Calculated properties

When NH₃-promoted Si–N hydrolysis of the silicon nitride model cluster Si(NHSiH₃)(NH₂)₂-NHSiH₃ in water (microsolvated by 3 extra waters, 1 mol/L etchant, associative route) is calculated with ωB97M-V/SMD//B3LYP-D4 (remark: this method missed its lab check), the electronic energy of INT3 (adduct) relative to the separated reactants is -35.9 kJ/mol, the ΔE_elec of TS4 (Si–N cleavage) vs. separated reactants is -31.6 kJ/mol and the electronic energy of the product complex relative to the isolated reactants is -104.0 kJ/mol.

When the aqueous cleavage of the Ge-N bond of GeF3-NHGe(OH)3 (a cluster model of the oxidised surface of a nitride of Ge) by HF with H3O⁺ (3 further explicit waters, etchant at 1 mol/L, its parts already together, associative path) is calculated with ωB97M-V/SMD//B3LYP-D4 (remark: this method missed its lab check), the electronic energy of INT3 (adduct) relative to the separated reactants is -159.9 kJ/mol and the electronic energy of the product complex relative to the isolated reactants is -152.7 kJ/mol.

We ran ωB97M-V/SMD//B3LYP-D4 on the aqueous cleavage of the Zr-O bond of Zr(OH)3-OZr(OH)3 (a cluster model of ZrO2) by HF (6 further explicit waters, etchant at 1 mol/L, a path on which the metal first binds the new group) (remark: this method missed its lab check; includes the metal's uptake of water; the metal may hold too few waters; forms with a further bridge, which can be much lower, were left out) and found that its ΔEel of INT3 relative to the separated reactants, bond intact and a new non-water group on the metal is -192.5 kJ/mol and its electronic energy of the product complex relative to the isolated reactants is -202.5 kJ/mol.

We ran ωB97M-V/SMD//B3LYP-D4 on the acid-hydrolytic rupture of the Si–N linkage of Si(NH₂)₂(OH)-NHSiH₃ (a molecular model of silicon nitride) by H₃O⁺ in aqueous media (microsolvated by 6 extra waters, 1 mol/L etchant, associative route) (remark: this method missed its lab check) and found that its electronic energy of INT3 (adduct) relative to the separated reactants is -157.6 kJ/mol, its E(TS4) − E(separated reactants), 2 H transfers is -91.5 kJ/mol, its electronic energy of the adduct formed as the fourth intermediate, taking the reactants at infinite separation as zero is -92.7 kJ/mol, its TS5 (H transfer) ΔEel vs. infinitely separated reactants is -79.8 kJ/mol, its ΔEel(INT5, adduct) vs. separated reactants is -107.1 kJ/mol and its relative electronic energy of TS6 (Si-N breaking) vs. separated reactants is -86.3 kJ/mol.